Computed values

NiCu (Pmmn); MACE-MPA-0 (machine-learned potential); energy difference ΔE with respect to the P6̄m2 ordered configuration: -0.776 meV/atom
orthorhombic ZrHfN₂ (Fdd2); LAK (remark: doubtful: it includes the strain energy of another functional's geometry); energy difference ΔE with respect to the P6̄m2 ordered configuration: 1.530 meV/atom
trigonal Co₃Fe (P3̄m1), ordered P3̄m1 structure with 25% unlike-atom pairs; DFT (LDA) (remark: doubtful: it includes the strain energy of another functional's geometry); energy difference ΔE with respect to the P6̄m2 ordered configuration: -0.110 meV/atom
HfAl (Pmma); MACE-MPA-0 (machine-learned potential); energy difference ΔE with respect to the P6̄m2 ordered configuration: -108.3 meV/atom
CsCl-type PbLi; PBE+D3(BJ) (remark: doubtful); energy difference ΔE with respect to the P6̄m2 ordered configuration: -93.84 meV/atom
Mg3ZnO4 (P-3m1), P-3m1 order with 25% unlike pairs; SevenNet-l3i5+D3(BJ) (machine-learned potential); energy difference ΔE with respect to the P6̄m2 ordered configuration: 0.947 meV/atom
trigonal WSSe (P3m1); GFN1-xTB (tight binding); energy difference ΔE with respect to the P6̄m2 ordered configuration: 14.71 meV/atom
trigonal Mo₂HfN₃ (P3̄m1); WC (remark: doubtful: it includes the strain energy of another functional's geometry); energy difference ΔE with respect to the P6̄m2 ordered configuration: -16.47 meV/atom